We ran rev-vdW-DF2 on CH2CHCCH adsorbate on NiAl(100), Al-terminated (remark: this method missed its lab check) and found that its adsorption energy E_ads (negative = bound) is -3.82 eV and its formation energy relative to CH4(g) and H2(g) is 3.08 eV.
When a bilayer of GaSe-type GaInSe2 (Se-Ga-In-Se from the bottom) on SnSe2 in AbC AbbA stacking (sites lettered from the bottom, anions in capitals, strained to a common lattice) is calculated with r2SCAN+rVV10 (remark: not checked against measurements), the valence band maximum with respect to the top-side vacuum level, at 0.25 of the Γ→K distance is -6.224 eV, the share of the VBM partial charge density in layer 1 from the bottom is 15 %, the share of the VBM partial charge density in layer 2 from the bottom is 85 %, the conduction band edge at M with respect to the vacuum level above the slab is -5.490 eV, the projected weight of the lowest-energy conduction band state on layer 1 from the bottom is 96 % and the projected weight of the lowest-energy conduction band state on layer 2 from the bottom is 4 %.
When Mg_2 adsorbed on pristine β-Si3N4(0001) (most stable cluster geometry obtained, surface reaction not included) is calculated with HSE06+D3(BJ)//r2SCAN+rVV10 (remark: the same calculation in r2SCAN+rVV10 missed its lab check; the surface is metastable, as it has a lower form), the per-atom atomisation energy of the adsorbed cluster into gas-phase atoms, leaving the clean slab is 3.46 eV.
We ran r2SCAN+rVV10//rev-vdW-DF2 on the dissociation of adsorbed Ru(OH) into adsorbed RuO and H on the Al/Ru-terminated RuAl(110) surface (remark: this method puts whole depositions too far uphill; the slab's lower magnetic state isn't used) and found that its ΔEr (each adsorbed species calculated separately) is -0.05 eV.